Calculated properties

CSi9 in #160 by r2SCAN meta-GGA -> calculated density 2.419 g/cm^3, avg. NN distance rNN 2.216 Å, lattice parameter a 3.711 Å, cell length c 45.73 Å, mean distance d_avg of the 4 nearest atoms from the C site 2.139 Å
MnIrAl2 in P4/mmm by r2SCAN meta-GGA -> average DOS within approximately ±0.2 eV of the Fermi level 0.475 states/eV per atom, ⟨vF⟩ 5.079 10⁵ m/s, spin polarisation of the electronic states near the Fermi level -19.39 %, max. atomic spin moment ms 2.812 μB